Computed values

Within r2SCAN+rVV10 with HSE06 band edges, Ga-site Nd in As3Ga4Sb (space group P-43m, #215) (at the defect's most favorable μ limit) is found to have an energy of defect formation with the Fermi level at the gap centre of 2.33 eV. Within r2SCAN with HSE06 band edges, an As-on-Zn antisite in zinc arsenate (space group P2_1/c, #14) (under growth conditions most conducive to the defect, on the 2a site at (0, 0, 0)) (remark: further charges may be stable) is found to have an energy of defect formation with the Fermi level at the gap centre of 1.04 eV. Interstitial Li in Zn3O(SO4)2 (space group P21/m) (in the growth that favours it most) was studied in r2SCAN with HSE06 band edges (remark: further charges may be stable), where its energy of defect formation with the Fermi level at the gap centre equals 0.65 eV. Sn-site Pr in 1T-tin diselenide (space group P-3m1, #164) (at the defect's most favorable μ limit) was studied in r2SCAN+rVV10 with HSE06 band edges, where its energy of defect formation with the Fermi level at the gap centre equals 1.93 eV. Within r2SCAN with HSE06 band edges, a vacant Cu site in delafossite copper indium oxide (space group R-3m, #166) (at the defect's most favorable μ limit) is found to have an energy of defect formation with the Fermi level at the gap centre of 1.36 eV. O-site Cl in strontium orthogermanate (space group P2_1/c, #14) (4e site, x = 0.14, y = 0.17, z = 0.14, in the growth limit that most favours the defect) was studied in r2SCAN with HSE06 band edges, where its energy of defect formation with the Fermi level at the gap centre equals 1.24 eV. Br-site Se in Br11CsNb4 (space group Pmma, #51) (Wyckoff site 4j, x = 0.09, y = 0.5, z = 0.22, optimal growth conditions for forming the defect) was studied in r2SCAN+rVV10 with HSE06 band edges, where its energy of defect formation with the Fermi level at the gap centre equals 0.06 eV. Within r2SCAN+rVV10 with HSE06 band edges, Sb-site C in magnesium antimonide (space group P-3m1, #164) (at the defect's most favorable μ limit) is found to have an energy of defect formation with the Fermi level at the gap centre of 1.63 eV.